Simulation summary

| Formula | Method | Remark | Log10 of the desorption rate constant in s⁻¹ (200 °C) | Log10 of the desorption rate constant in s⁻¹ (300 °C) | Log10 of the desorption rate constant in s⁻¹ (400 °C) |
|---|---|---|---|---|---|
| Mo((CH3)3CN)2(N(CH3)2)2 adsorbed on Si-terminated tetragonal MoSi2(112) | detailed balance with unit sticking on r2SCAN+rVV10//rev-vdW-DF2 | the same calculation in rev-vdW-DF2 missed its lab check on binding energies | -12.7 | -6.5 | -2.1 |
| Mo(110) with adsorbed MoOCl$_3$ | detailed balance with unit sticking on optB88-vdW//rev-vdW-DF2 | the same calculation in rev-vdW-DF2 missed its lab check on binding energies; some starts fell apart, so it may be short-lived | -36.2 | -26.6 | -19.8 |
| CHCNH2 adsorbed on Ni/Si-terminated NiSi(111) | detailed balance with unit sticking on RPBE//rev-vdW-DF2 | the same calculation in rev-vdW-DF2 missed its lab check on binding energies | -6.9 | -2.5 | 0.6 |
| HCl on Si-terminated Mo$_5$Si$_3$(110) | detailed balance with unit sticking on optB88-vdW//rev-vdW-DF2 | the same calculation in rev-vdW-DF2 missed its lab check on binding energies | 11.3 | 11.7 | 11.9 |